Computed values

Calculations on the reaction O-H* + O-GeI3* → (O)2GeI2* + HI (later ligand exchange; following O-H* + GeI4 → O-GeI3* + HI; the grafted Ge is bonded to one O of the surface) on OH-terminated amorphous SiO2 (4.1 OH/nm²) (lateral cell area of 1.45 nm²) with RPBE//r2SCAN+rVV10 (remark: r2SCAN+rVV10 missed its lab check on barriers; one patch of a glass that a learned potential made) yield an activation energy of 1.56 eV and a reverse barrier from the adsorbed products of 0.53 eV.